* Ba4In2Te2S5 [P4/mbm], (201) surface: r²SCAN+rVV10 surface energy 0.67 J/m2